{"formula": "Mo((CH3)3CN)2(N(CH3)2)2/purge/O2/purge sequence for thermal ALD of Mo on Mo(321)", "case": "doses: 10 Pa for 2 s then 100 Pa for 10 s, with 5 s purges", "xc": "a mean-field microkinetic model on optB88-vdW//rev-vdW-DF2 (worse than guessing on published processes)", "remark": "this model missed its lab check; every site acts as a step edge in the model; the model has no sink for the precursor's carbon, so any that stays limits growth; saturation is unsure, as dense layers rebuild the surface; no growth of Mo, with solid MoO2 favoured; that may be false, as this functional puts deposition too far uphill", "net Mo growth per cycle (100 °C) [atoms/nm²]": 0.00, "net Mo growth per cycle (200 °C) [atoms/nm²]": 0.00, "net Mo growth per cycle (300 °C) [atoms/nm²]": 0.00}
{"formula": "second transition state in the aqueous cleavage of the Si-C bond of SiF3-CH3 (a cluster model of a low-k organosilicate) by HF2⁻", "case": "3 further explicit waters, etchant at 1 mol/L, associative path; at this point: Si-F forms and H transfer", "xc": "B3LYP-D4/C-PCM", "Si-C distance (bond to the leaving group) [Å]": 1.880, "magnitude of the imaginary frequency [cm-1]": 221, "Si-F distance (forming bond) [Å]": 2.225, "angle between the forming bond and the bond to the leaving group [degrees]": 179}
{"formula": "isolated Mg⁰–V⁰ atom pair", "case": "lowest electronic state found, relative to the separate atoms", "xc": "scalar-relativistic r2SCAN", "remark": "not checked against measurements; r2SCAN's free V atom has a configuration that isn't the lowest in CCSD(T)", "interaction energy (2.4 Å apart) [eV]": -0.224, "interaction energy (2.6 Å apart) [eV]": -0.498}
{"formula": "gaseous GaCl2Br⁻", "case": "doublet, anion of: bromodichlorogallium", "xc": "ωB97X-D3(BJ)", "harmonic wavenumber (mode 1 of 6 in ascending order) [cm-1]": 88, "harmonic wavenumber (mode 2 of 6 in ascending order) [cm-1]": 100, "harmonic wavenumber (mode 3 of 6 in ascending order) [cm-1]": 132, "harmonic wavenumber (mode 4 of 6 in ascending order) [cm-1]": 244, "harmonic wavenumber (mode 5 of 6 in ascending order) [cm-1]": 328, "harmonic wavenumber (mode 6 of 6 in ascending order) [cm-1]": 338}